V2S5 (P21/m), -0.5% biaxial strain in the (001) plane by r2SCAN+D3(BJ) => a-axis length 7.480 Å, lattice parameter b 4.441 Å, lattice constant c 8.437 Å, theoretical density 3.108 g/cm^3, average nearest-neighbour interatomic distance 2.147 Å, minimum first-shell distance around V 2.024 Å; vs lab value: unstrained V2S5 (phase not stated): density = 3 g/cm³ (specific gravity)